According to PBEsol, LiBiSe2 (space group R3m) has a calculated E_g (direct) of 1.604 eV.